Within r²SCAN, La2IrB10 [No. 55] is found to have an average atomic basin volume of lanthanum from Bader analysis of 18.8 Å3, an average atomic basin volume of iridium from Bader analysis of 17.7 Å3 and an average atomic basin volume of boron from Bader analysis of 8.6 Å3.
Sc4GeSe3 [No. 65] was studied in r²SCAN, where its average atomic basin volume of scandium from Bader analysis equals 11.5 Å3, its average atomic basin volume of germanium from Bader analysis equals 30.2 Å3 and its average atomic basin volume of selenium from Bader analysis equals 29.6 Å3.
Within r2SCAN+rVV10, C30H18O6 [No. 2] is found to have an average atomic basin volume of carbon from Bader analysis of 10.6 Å3, an average atomic basin volume of hydrogen from Bader analysis of 6.4 Å3 and an average atomic basin volume of oxygen from Bader analysis of 13.4 Å3.
Sc12HfAl3 [No. 123] was studied in r²SCAN, where its average atomic basin volume of scandium from Bader analysis equals 16.6 Å3, its average atomic basin volume of hafnium from Bader analysis equals 44.4 Å3 and its average atomic basin volume of aluminum from Bader analysis equals 36.9 Å3.
Within r²SCAN, ZrTi2SnC [No. 123] is found to have an average atomic basin volume of zirconium from Bader analysis of 14.8 Å3, an average atomic basin volume of titanium from Bader analysis of 11.8 Å3, an average atomic basin volume of tin from Bader analysis of 30.1 Å3 and an average atomic basin volume of carbon from Bader analysis of 14.3 Å3.
Mg2ZrCu [P4mm] was studied in r²SCAN, where its average atomic basin volume of magnesium from Bader analysis equals 12.4 Å3, its average atomic basin volume of zirconium from Bader analysis equals 26.9 Å3 and its average atomic basin volume of copper from Bader analysis equals 26.1 Å3.
BaSrBiSbO6 [No. 146] was studied in r²SCAN, where its average atomic basin volume of barium from Bader analysis equals 22.7 Å3, its average atomic basin volume of strontium from Bader analysis equals 17.6 Å3, its average atomic basin volume of bismuth from Bader analysis equals 16.7 Å3, its average atomic basin volume of antimony from Bader analysis equals 9.0 Å3 and its average atomic basin volume of oxygen from Bader analysis equals 14.5 Å3.
Within r²SCAN, SrGaSn [No. 187] is found to have an average atomic basin volume of strontium from Bader analysis of 21.4 Å3, an average atomic basin volume of gallium from Bader analysis of 28.2 Å3 and an average atomic basin volume of tin from Bader analysis of 36.3 Å3.